Computed values

| formula | case | functional | remark | ²⁹Si A-tensor principal component of least magnitude [MHz] | ²⁹Si principal hyperfine coupling constant (intermediate in magnitude) [MHz] | ²⁹Si principal hyperfine coupling constant of largest magnitude [MHz] |
|---|---|---|---|---|---|---|
| diamond cubic silicon | F(i)–S(Si), charge 0, spin 1/2, about Cs symmetry, nucleus: Si with 1 S at 2.31 Å and 3 Si at 2.33 to 2.36 Å, with the most spin, mean of 2 alike | DFT-HSE06 | probably depends on the cell's size; sensitive to the k-mesh; the isotropic part lacks core polarization | -1.35 | -1.47 | -20.6 |
| 4H-silicon carbide | Ge(Si)–B(C), 4H polytype, charge +1, spin 1, on the hexagonal site of Si and the quasi-cubic site of C, about C1 symmetry, nucleus: Si with 3 C at 1.88 to 1.89 Å and 1 B at 1.93 Å, 1.93 Å from the atom with the most spin | DFT-HSE06 | the ground state is unsure; the isotropic part lacks core polarization | 17.2 | 17.3 | 18.4 |
| zircon-type hafnium silicate | Si(Hf)–N(O), charge 0, spin 1/2, about Cs symmetry, nucleus: Si with 3 O at 1.63 to 1.64 Å and 1 N at 1.78 Å, 1.78 Å from the atom with the most spin | DFT-HSE06 | the isotropic part lacks core polarization | 31.5 | 32.9 | 35.8 |